We ran vdW-DF2 on ZrIrCoAl (space group F-43m) and found that its electronic DOS in a window of about ±0.2 eV centered on the Fermi energy is 0.337 states/eV per atom, its mean Fermi velocity ⟨v_F⟩ is 4.009 10⁵ m/s, its electron spin polarization in an energy window around E_F is 93.33 % and its largest on-site spin moment is 1.020 μB.

When AgMoTiHf (space group P4mm) is calculated with rSCAN, the electronic DOS in a window of about ±0.2 eV centered on the Fermi energy is 0.775 states/eV per atom and the mean Fermi velocity ⟨v_F⟩ is 3.884 10⁵ m/s.

When SrPtAuIn (space group R3m) is calculated with DFT (r2SCAN), the electronic DOS in a window of about ±0.2 eV centered on the Fermi energy is 0.421 states/eV per atom, the mean Fermi velocity ⟨v_F⟩ is 7.655 10⁵ m/s, the direction-averaged ω_p is 5.712 eV, the unscreened plasma energy in the basal plane is 6.580 eV, the ħω_p,c is 3.359 eV and the ρ × λ (directional average) is 13.73 10⁻¹⁶ Ω m².

When 1T-vanadium diselenide (+1.6% equibiaxial strain in (0001)) is calculated with DFT-LDA, the electronic DOS in a window of about ±0.2 eV centered on the Fermi energy is 0.787 states/eV per atom, the mean Fermi velocity ⟨v_F⟩ is 2.553 10⁵ m/s, the electron spin polarization in an energy window around E_F is 1.32 %, the largest on-site spin moment is 0.491 μB, the strain energy is 4.277 meV atom⁻¹ and the mean in-plane stress (negative in compression) is 2.363 GPa.